Computed values

| Compound | Case | Functional | Shortest bond from adsorbate Cu to surface Cu [Å] | Shortest bond from adsorbate Cu to surface Al [Å] | Shortest bond from adsorbate C to surface Al [Å] | Shortest bond from adsorbate C to surface Cu [Å] | Shortest bond from adsorbate O to surface Al [Å] | Longest Cu-C bond length within the adsorbate [Å] |
|---|---|---|---|---|---|---|---|---|
| Cu(cyclo[CCH2CH2CHCHCH2CH2CH])(hfac) adsorbed on Al/Cu-terminated θ-CuAl2(101) | hfac: hexafluoroacetylacetonate | rev-vdW-DF2 | 2.61 | 2.89 | 2.06 | 2.30 | 1.78 | 2.36 |